bare hexagonal La2O3(0001), reaction La* + WCl6(g) → [1 W in La's place, with 3 Cl adsorbed]* + LaCl3(g) at a top La atom (originally bonded to 6 O), 1.20 nm² cell by rev-vdW-DF2//r2SCAN+rVV10 (remark: not checked against measurements) -> reaction energy of the conversion -5.22 eV